Calculated properties

Q: What does DD-PBE0 on HSE06 geometries give for vanadium at the Mg position in magnesium oxide [No. 225] (charge +1, spin 1, about D4h symmetry, nucleus: O with 1 V at 2.02 Å and 5 Mg at 2.13 to 2.21 Å, 2.02 Å from the atom with the most spin, mean of 4 alike)?
A: The a_iso(¹⁷O) is 1.50 MHz, the anisotropic part b of the ¹⁷O hyperfine interaction (A∥ = a_iso + 2b) is -2.25 MHz and the net spin within the atom's Voronoi cell is 0.014 electrons.